## RbAsF6 (space group R-3), -2.4% uniaxial strain along [0001]
DFT (PBE) results
effective mass of electrons: 1.09 mₑ

## HfZrNb$_{2}$O$_{8}$ (space group #89)
SevenNet-l3i5 (machine-learned potential) results
volume: 11 A^3/atom

## In7P6As (space group R3m)
PET-OMat-S (machine-learned potential) results
bulk elastic modulus: 57 GPa

## L12 trinickel silicide, biaxially strained by +2% in the (001) plane, cell otherwise fixed
PET-OMat-S (machine-learned potential) results
remark: without LO-TO splitting
highest-frequency Γ mode without LO–TO splitting: 298 cm⁻¹

## MgNi2O4 (space group Fd-3m)
DFT (PBE) results
heat of formation: -1.3 eV atom⁻¹

## NiAs-type titanium arsenide
DFT (r2SCAN) results
unit-cell edge length a: 3.670 Å
cell length c: 6.041 Å
mass per unit volume: 5.786 g/cm^3
mean nearest-neighbor separation: 2.602 Å
smallest first-neighbour distance of titanium: 2.602 Å
maximum first-shell Ti–neighbour separation r$_{max}$: 2.602 Å
measured: a = 3.64, c = 6.15 Å (β, NiAs type)

## MAX-phase Ti$_{2}$GaC
DFT (r2SCAN) results
density of states within about 0.2 eV of the Fermi energy: 0.320 states/eV per atom

## vacancy-ordered double perovskite cesium hexachlorotungstate(IV) (space group #225)
DFT (r2SCAN) results
bulk elastic modulus: 13 GPa